Calculated properties

[DFT (r2SCAN)] wurtzite BeO (space group P63mc), B on Be's site next to B on Be's site, charge 0: average Bader charge of 2 Be atoms 2.7 Å from the defect center = 1.72 e, QTAIM charge of a single Be atom 2.8 Å away from the defect centre = 1.72 e, QTAIM charge of a single Be atom 2.9 Å away from the defect centre = 1.72 e, QTAIM charge of a single Be atom 3.0 Å away from the defect centre = 1.72 e, QTAIM charge of a single Be atom 3.3 Å away from the defect centre = 1.72 e, QTAIM charge of a single O atom 3.6 Å away from the defect centre = -1.68 e
[rev-vdW-DF2//r2SCAN+rVV10] GaN(10-10) surface, no adsorbates or surface termination groups, reaction N2H4 → NHNH2* + H* (dissociative adsorption), surface supercell of 0.99 nm² (remark: r2SCAN+rVV10 missed its lab check on barriers): Ea from the adsorbed state = 0.12 eV, transition state energy with respect to the isolated reactants = -1.86 eV, Ea,rev = 0.52 eV
[HSE06 ΔSCF on r2SCAN geometries] tetragonal germanium dioxide, arsenic replacing germanium neighboring arsenic replacing germanium, charge 0, atom: O with 2 As at 1.77 to 2.14 Å and 1 Ge at 1.89 Å, 1.8 Å from the defect (remark: such values missed their lab check): O 1s core-level shift relative to the perfect crystal = -0.54 eV
[r2SCAN with HSE06 band edges] MgZn3Se4 (space group P-43m), Sb on Se's site, an ordered alloy (remark: the host's gap may be too narrow; this method missed its lab check): (+/0) donor level above the valence band = 0.59 eV, (+/0) donor level below the conduction band = 2.05 eV, (0/−) acceptor level above the valence band = 1.34 eV, (0/−) acceptor level below the conduction band = 1.30 eV
[rev-vdW-DF2//r2SCAN+rVV10] rearranged fluorinated (10-10)-oriented wurtzite ZnO surface with F, after adsorption of 1.5 × 10¹⁴ HF molecules/cm², reaction HF(g) → HF(surface, split or whole), cell area 1.34 nm² (remark: not checked against measurements; a rebuilt layer, which a real surface needn't reach): mean reaction energy between zero coverage and this coverage = -0.66 eV, mean energy change of the reaction on going from 0.7 nm⁻² to this coverage = -0.70 eV
[DFT (r2SCAN)] amorphous In-Ga-Zn oxide (In:Ga:Zn = 3:2:1), O atom (bonded to 2 In and 2 Ga; to 2 In and 1 Ga without the defect; 3.15 Å from the defect) at interstitial H (charge -1; as a hydroxyl; nearest metals In at 2.6 Å, In at 2.6 Å, Ga at 2.7 Å, In at 2.7 Å and Ga at 3.0 Å) (remark: not checked against measurements; a learned potential made the glass; it may ionize in a larger cell; metals trap two of the electrons, and in HSE06 such forms are almost never as stable as charge +1; without the cell's charged background, about 0.2 eV higher per unit of positive charge; with the core hole its sign may differ): ΔEB(O 1s, initial state) with respect to the pristine-film O average = -0.06 eV, initial-state ΔBE(O 1s) vs. the same atom without the defect = 0.09 eV
[rev-vdW-DF2] elementary step HCOOH* → CHOH* + O* on CH2CHCH2-covered Ru(0001) with 2.9 preadsorbed CH2CHCH2 per nm², A = 1.02 nm²: breaking O-C bond distance at the TS = 1.93 Å, magnitude of the imaginary frequency at the transition state in the rigid-slab approximation = 426 1/cm, Bader charge on the adsorbate in the transition state (net) = -0.83 e, ZPE(TS) − ZPE(reactant state) = -0.03 eV
[r2SCAN+rVV10] MeOH adsorbed on α-quartz SiO2(10-10) with 7.6 vicinal silanols per nm², adsorbed as the whole molecule, 0.76 per square nanometre (remark: this method missed its lab check): binding energy to the surface (negative if bound) = -0.75 eV
[DFT (r2SCAN)] amorphous Ga-Zn oxide (Ga:Zn = 1:5), Ga atom (bonded to 4 O; 3.99 Å from the defect) at an O vacancy holding one H (charge -1; as H on metal; the missing O was bonded to 1 Ga and 3 Zn; nearest metals Ga at 1.7 Å, Zn at 1.8 Å, Zn at 2.3 Å, Zn at 2.6 Å and Zn at 3.1 Å) (remark: such values missed their lab check; a learned potential made the glass; it may ionize in a larger cell; metals trap two of the electrons, and in HSE06 such forms are almost never as stable as charge +1): quadrupole interaction constant C_Q of the ⁷¹Ga nucleus = -13.4 MHz, EFG asymmetry parameter η = 0.45
[HSE06 on r2SCAN geometries] amorphous gallium zinc oxide with an atomic Ga:Zn ratio of 5:1, Ga atom (bonded to 6 O; 3.61 Å from the defect) at an O vacancy with one H 4.0 Å away (charge +1; as H on metal; the missing O was bonded to 3 Ga; the metals nearest to the vacant site are Ga at 1.7 Å, Ga at 2.1 Å, Ga at 2.4 Å, Ga at 3.0 Å and Ga at 3.4 Å) (remark: such values missed their lab check; a learned potential made the glass; includes a lasting rearrangement of the glass): quadrupole interaction constant C_Q of the ⁷¹Ga nucleus = 19.5 MHz
[r2SCAN+rVV10] SnF4(001), top Sn atom (originally bonded to 6 F) carrying 1 CO, 1.65 nm² cell (remark: a state may be metastable): Bader charge on Sn = 2.82 e, total ligand charge by Bader partitioning = 0.14 e, displacement of the Sn atom toward the vacuum = -0.27 Å, shortest Sn-surface bond distance, d_min = 1.95 Å, number of bonds still linking the Sn atom to the surface = 4
[HSE06 ΔSCF on r2SCAN geometries] amorphous In-Ga-Zn-O (In:Ga:Zn = 5:1:6), Ga atom (neighbours O at 1.83, 1.85, 1.86 and 1.90 Å; nearest metal Zn at 2.72 Å), pristine structure from quench run 5 (remark: not checked against measurements; a learned potential made the glass): Ga 2p core-level binding energy shift relative to the Ga average in the defect-free film = 0.44 eV
[r2SCAN+rVV10//rev-vdW-DF2] SiH3CH3 adsorbed on Ru/Si-terminated CsCl-type RuSi(110) precovered with 3.1 PF3 per nm², A = 0.97 nm² (remark: the same calculation in rev-vdW-DF2 missed its lab check on clean surfaces; it may split as it lands): ΔE_ads (negative for stable adsorption) = -1.45 eV, change in adsorbate binding energy from the clean surface (positive = weakened, negative = strengthened) = 0.41 eV
[rev-vdW-DF2] bare buckled-dimer Si(100)-p(2×2) surface, band of the umbrella of CH3 bonded to N (mixed with the antisymmetric deformation of CH3 bonded to N; 6 modes per cell) at the reacting site after the step HfCp(NMe2)3 → Hf(C5H5)(NMe2)2* + NMe2*, simulation cell of 1.2 nm² (remark: not checked against measurements; the product may have lower forms): out-of-plane IR intensity per cell = 4.0 km/mol
[transition-state theory with Eckart tunneling on ωB97M-V//ωB97X-D3(BJ) (ωB97X-V for some structures)] gas-phase reaction RuH2(PF3)4 + HCl → RuHCl(PF3)4 + H2 (remark: this method missed its lab check on rates): log₁₀[k∞(100 °C)/(cm³ molec⁻¹ s⁻¹)] = -37.7, log₁₀[k∞(200 °C)/(cm³ molec⁻¹ s⁻¹)] = -32.4, log₁₀[k∞(300 °C)/(cm³ molec⁻¹ s⁻¹)] = -28.9, log₁₀[k∞(400 °C)/(cm³ molec⁻¹ s⁻¹)] = -26.5
[harmonic transition-state theory on r2SCAN+rVV10//rev-vdW-DF2] surface dissociation step (CH3)3CNH2* + * → (CH3)3CNH* + H* on Hf/N-terminated HfN(100) (remark: the same calculation in rev-vdW-DF2 missed its lab check on barriers; the barrier may be too low, as DFT didn't follow the whole path): log10 k_fwd (s⁻¹) at 200 °C = 4.0, log10 k_fwd (s⁻¹) at 300 °C = 5.4, log10 k_fwd (s⁻¹) at 400 °C = 6.5, base-10 logarithm of the per-site reverse rate constant in s⁻¹ at 300 °C and unit coverages = -2.7, log10 of the probability of reaction per surface impingement from the gas at 300 °C = -0.1
[rev-vdW-DF2] Ti(N(CH3)2)2Cl2 adsorbed on Al-terminated Al3Ti(110) precovered with 2.9 CH3CH(CH2)CH3 per nm², A = 1.4 nm² (remark: the layer rearranges into a higher form than its reference, and a lower one may exist; the search may have missed a lower arrangement of the layer): largest Ti-Cl bond length inside the adsorbate = 2.34 Å
[optB88-vdW//rev-vdW-DF2] the reaction Rh(acac)3* → Rh(acac)2* + acac* on Rh(211) precovered with 5.6 NH per nm², 1.78 nm² cell, acac: acetylacetonate (remark: the same calculation in rev-vdW-DF2 missed its lab check on clean surfaces' barriers; DFT didn't follow the whole path; it binds differently on the clean surface; the clean surface's value is doubtful): ΔETS relative to the clean surface (gas-phase reference for both) = 1.50 eV
[B3LYP-D4/C-PCM] second intermediate in the aqueous oxidation of the Zn-S bond of Zn(OH)(H2O)2-SH (a cluster model of ZnS) by Br2, 3 further explicit waters, etchant at 1 mol/L, multistep oxidation; at this point: with the bond whole and no new group other than water on the metal after the oxidant has split: Zn(central)–S(leaving) bond length = 2.285 Å
[r2SCAN+rVV10] clean (0001) face of Al2O3 in the alpha phase, Al atom (bonded to C and 2 Cl, and to 3 O of the surface) of intact adsorbed AlMeCl2, surface coverage 0.73 nm⁻²: r(Al-C) = 2.16 Å, shortest Al–Cl bond = 2.42 Å, max. Al-Cl bond distance = 2.43 Å, shortest Al–O_surf bond distance = 1.86 Å, longest adsorbate–surface Al–O bond = 1.94 Å, height above the topmost non-hydrogen atom of the adsorbate-free surface = 1.1 Å
[HSE06 on r2SCAN geometries] amorphous indium gallium oxide with an atomic In:Ga ratio of 1:1, Ga atom (with a share of the trapped electrons; neighbours O at 1.90, 1.92 and 1.94 Å; nearest metal In at 2.65 Å; 1.74 Å from the defect) at an O vacancy with one H 3.2 Å away (charge -1; as H on metal; the missing O was bonded to 1 In and 2 Ga; the metals nearest to the vacant site are In at 1.7 Å, Ga at 1.7 Å, Ga at 2.2 Å, Ga at 2.6 Å and Ga at 3.5 Å) (remark: such values missed their lab check; a learned potential made the glass; metals trap two of the electrons, and in HSE06 such forms are almost never as stable as charge +1; includes a lasting rearrangement of the glass): quadrupole interaction constant C_Q of the ⁷¹Ga nucleus = -25.5 MHz, EFG asymmetry parameter η = 0.54
[HISS] HfZrO4 (space group Pc), Mg on Hf's site next to interstitial H, net spin 1 μB at charge -2 and 0 μB at charge -3 (remark: one charge is never the lowest (negative U); the pair isn't bound at some charges; one vibration describes it poorly; from an extrapolated curve; such barriers missed their lab check, and real ones can be far lower): height of the crossing point above the initial-state minimum in the configuration coordinate diagram, electron capture at q = -2 = 0.39 eV, Marcus electron-capture barrier, q = -2 = 0.01 eV
[r2SCAN+rVV10] SiHCl3* on hexagonal La2O3(0001) hydroxylated to 10.0 OH per nm², adsorbed as the whole molecule, 0.83 per square nanometre (remark: one of several forms of this termination; the surface is metastable, as it has a lower form; at best metastable, as a reacted form is lower in r2SCAN+rVV10): Bader net charge on the adsorbed molecule or its fragments = 0.00 e, change in vacuum level on adsorption = 1.71 eV
[r2SCAN with HSE06 band edges] Dy2O3 (space group Ia-3), interstitial Cl, in the growth that favours it most, with chemical potentials relative to the elements of -1.25 eV for Cl (remark: a lower state may be missing; the guest may have taken a host atom's site; the guest's 4f shell is frozen; not checked against measurements): ΔHf (EF = E_VBM + Eg/2) = 2.62 eV
[DFT (r2SCAN)] a Si dangling bond (backed by three Si) near the interface of SiO2 on Si0.75Ge0.25(001) strained to Si, 0.8 Å into the Si0.75Ge0.25 from interface 2, total charge -1, reaction: Si-H → bare Si + H in a nearby bond (remark: one path at one site in one model; the same calculation in HSE06 missed its lab check): energy of the transition state relative to the neutral passivated site alone and an electron at the conduction edge of Si0.75Ge0.25 = 2.40 eV
[RPBE] substitutionally Mg-doped Σ5 (310)[001] symmetric tilt GB in fcc Cu, Mg at one atom per 0.20 nm² of GB, loading along the GB normal at 0 K, no Poisson relaxation, 40-site bicrystal cell, narrowest dimension 3.6 Å, GB separation 12 Å, strain from clean bicrystal length L0, σ > 0 in tension (remark: not fully relaxed): axial stress at an applied strain of 21% = 8.7 GPa, axial stress at an applied strain of 24% = 8.3 GPa, axial stress at an applied strain of 27% = 8.6 GPa
[harmonic transition-state theory on r2SCAN+rVV10//rev-vdW-DF2] decomposition of CH3CHCH3* into CH3CCH3* and H* over Ni/Si-terminated NiSi(010) (lattice constants ordered b < a < c) (remark: the same calculation in rev-vdW-DF2 missed its lab check on barriers): log10 k_fwd (s⁻¹) at 200 °C = 2.3, log10 k_fwd (s⁻¹) at 300 °C = 4.2, log10 k_fwd (s⁻¹) at 400 °C = 5.6, base-10 logarithm of the per-site reverse rate constant in s⁻¹ at 300 °C and unit coverages = 2.7
[DFT (r2SCAN)] hexagonal WC (tungsten carbide) (space group P-6m2, hexagonal), vacancy-mediated migration of lanthanum, occupying the W lattice site, associated with a missing W atom: q_Bader(La) at the transition state = 1.30 e, magnetic moment of La at the transition state = 0 μ_B, V_rel (saddle point) = 11.2 Å3, d_min(La-C) at the TS = 2.30 Å, d_min(La-W) at the TS = 2.88 Å
[HISS] tetragonal strontium titanate, magnesium replacing titanium, overall spin moment 0 μB when the defect charge is 0, 1 μB when it is -1, metastable arrangement when it is -1 (remark: one charge is never the lowest (negative U); depends on the cell's size; may include a distortion of the host itself; from an extrapolated curve; such values missed their lab check): relaxation energy in charge state 0, from the equilibrium geometry of charge state -1 = 4.06 eV, relaxation energy in charge state -1, from the equilibrium geometry of charge state 0 = 4.77 eV
[CCSD(T)//ωB97X-D3(BJ)] the gas-phase dissociative electron attachment e⁻ + AlH(NiPr2) → AlH⁻ + NiPr2 (remark: not checked against measurements): thermochemical threshold at 0 K = 2.22 eV
[LAK on r2SCAN geometries] amorphous In-Ga-Zn-O (In:Ga:Zn = 1:1:4), In atom (bonded to 5 O; to 4 O without the defect; 3.18 Å from the defect) at an O vacancy holding one H (charge +1; as H on metal; the missing O was bonded to 1 In and 2 Zn; nearest metals Zn at 1.7 Å, Zn at 1.7 Å, Zn at 2.8 Å, In at 3.0 Å and In at 3.3 Å) (remark: such values missed their lab check, which had only other elements; a learned potential made the glass; includes a lasting rearrangement of the glass): quadrupole coupling constant C_Q of ¹¹⁵In = 220 MHz
[r2SCAN + harmonic transition-state theory] silicon dangling bond back-bonded to three silicon atoms near the interface of HfSiO4 with Si(001), 0.6 Å into the Si from interface 1, the upper (001) face of Si against HfSiO4, total charge 0, reaction: Si-H → bare Si + H on a nearby anion (remark: one path at one site in one model; only H's modes are counted; no tunnelling; the same calculation in HSE06 missed its lab check): kH/kD for the forward reaction at 125 °C = 2.2, kH/kD for the forward reaction at 400 °C = 1.8